DFT results

formula, symmetry, functional, result
NaAgGeSeS2, Cc, r2SCAN+rVV10, mass density 4.20 g/cm^3; energy above the convex hull of competing phases 28 meV atom⁻¹; cohesion energy 3.48 eV per atom
rhombohedral Cs₁₂O₃Te₂, R3̄m, r2SCAN+rVV10, mass density 3.68 g/cm^3; energy above the convex hull of competing phases 28 meV atom⁻¹; cohesion energy 2.44 eV per atom; density of states at the Fermi level 0.13 per eV per atom